P42/nmc-phase Hf0.5Zr0.5O2 whose cation sites are 6.25% Sc and whose O sites are 1.56% vacant, the vacancies compensating the dopant, Hf15Zr15Sc2O63 SQS supercell, one configuration, matched to the polar phase's (001) plane at 0% biaxial strain, own lowest-energy orientation by r2SCAN+rVV10 -> effective coordination number of Sc 6.1, mean bond length of Sc 2.145 Å, effective coordination number of Hf 6.4, mean bond length of Hf 2.128 Å, effective coordination number of Zr 6.5, mean bond length of Zr 2.152 Å
cation-codoped polar orthorhombic Hf0.5Zr0.5O2 containing Sc (12.5% of cation sites) and Ta (12.5% of cation sites), σ = 0, single SQS configuration, Hf12Zr12Sc4Ta4O64 by r2SCAN+rVV10 -> effective coordination number of Sc 6.6, mean bond length of Sc 2.153 Å, effective coordination number of Hf 6.7, mean bond length of Hf 2.130 Å, effective coordination number of Zr 6.7, mean bond length of Zr 2.140 Å
(Sc, Nb)-codoped t-HfO2 (P42/nmc) with dopants on 6.25% and 6.25% of cation sites, respectively, σ = 0, single SQS configuration, Hf28Sc2Nb2O64 by r2SCAN+rVV10 (remark: the tetragonal cell is distorted, and is tetragonal only on average) -> effective coordination number of Sc 6.2, mean bond length of Sc 2.147 Å, effective coordination number of Hf 6.6, mean bond length of Hf 2.131 Å, effective coordination number of Nb 4.6, mean bond length of Nb 1.938 Å
monoclinic (P21/c) ZrO2 with Sc on 6.25% of the cation sites and compensating vacancies on 1.56% of the O sites, clamped to the polar phase's (111) plane at +1% biaxial strain, in its own lowest orientation, one quasi-random Zr30Sc2O63 cell by r2SCAN+rVV10 -> effective coordination number of Sc 6.1, mean bond length of Sc 2.123 Å, effective coordination number of Zr 6.6, mean bond length of Zr 2.133 Å, effective coordination number of O 3.4, mean bond length of O 2.129 Å
scandium and fluorine co-doped monoclinic HfO2 (P21/c) with cation-site and anion-site dopant fractions of 12.5% and 6.25% respectively, σ = 0, single SQS configuration, Hf28Sc4O60F4 by r2SCAN+rVV10 -> effective coordination number of Sc 6.7, mean bond length of Sc 2.141 Å, effective coordination number of Hf 6.7, mean bond length of Hf 2.123 Å, effective coordination number of O 3.5, mean bond length of O 2.123 Å